Simulation summary

Within DFT-r2SCAN, Pd4AgGa [Cmmm] is found to have an electrons per atom (filled shells, Pd 4d) of 9.4, a band centre from the Fermi level (filled shells, Pd 4d) of -2.50 eV, an electrons per atom (filled shells, Ag 4d) of 9.8, a band centre from the Fermi level (filled shells, Ag 4d) of -4.74 eV, an electrons per atom (filled shells, Ga 4s) of 1.2 and a band centre from the Fermi level (filled shells, Ga 4s) of -6.87 eV. LaRh2Si2 [P4/nmm] was studied in DFT-r2SCAN, where its electrons per atom (filled shells, Si 3p) equals 2.7 and its band centre from the Fermi level (filled shells, Si 3p) equals -3.54 eV.